DFT results

At the LC-ωPBE-D3(BJ)/SMD//B3LYP-D4 level, the aqueous cleavage of the Si-O bond of Si(OH)2-O in the ring Si(OH)2O(Si(OH)2O) (a cluster model of strained SiO2) by HF with H3O⁺ (associative mechanism, 3 additional explicit waters, preformed etchant complex at 1 mol/L) (remark: this method missed its lab check; the change with temperature is unreliable) shows a log10 of the Eyring rate per bond in s⁻¹ (80 °C, 1 mol/L of preassociated etchant) of 6.0. At the ωB97M-V/C-PCM//B3LYP-D4 level, Si–C bond scission in Si(OSiH3)3–CH3 (low-k SiCOH cluster model) by HF together with H3O⁺ in water (associative mechanism, 3 additional explicit waters, preformed etchant complex at 1 mol/L) (remark: this method missed its lab check; the change with temperature is unreliable) shows a log10 of the Eyring rate per bond in s⁻¹ (80 °C, 1 mol/L of preassociated etchant) of -16.0.